Calculated properties

- NaCo2(SO3)2(OH)·H2O (No. 2): r2SCAN+U+rVV10 bulk over shear modulus 2.19, longitudinal sound speed 5.12 km/s, transverse sound speed 2.73 km/s, mean sound speed 3.05 km/s, Debye temperature 409 K, minimum lattice thermal conductivity 1.2 W/(m K)
- Ba<sub>5</sub>PtAs<sub>2</sub>O (Cmc2<sub>1</sub>, No. 36): r2SCAN+rVV10 bulk over shear modulus 2.14, longitudinal sound speed 2.97 km/s, transverse sound speed 1.59 km/s, mean sound speed 1.78 km/s, Debye temperature 167 K, minimum lattice thermal conductivity 0.34 W/(m K)
- Mg<sub>3</sub>ZnAl (C2/m, No. 12): r2SCAN (remark: metallic, and in good metals electrons carry most of the heat) bulk over shear modulus 2.68, longitudinal sound speed 5.20 km/s, transverse sound speed 2.60 km/s, mean sound speed 2.92 km/s, Debye temperature 320 K, minimum lattice thermal conductivity 0.79 W/(m K)
- Y<sub>3</sub>PtIn<sub>5</sub> (P-62m, No. 189): r2SCAN (remark: metallic, and in good metals electrons carry most of the heat) bulk over shear modulus 1.60, longitudinal sound speed 4.25 km/s, transverse sound speed 2.48 km/s, mean sound speed 2.75 km/s, Debye temperature 284 K, minimum lattice thermal conductivity 0.61 W/(m K)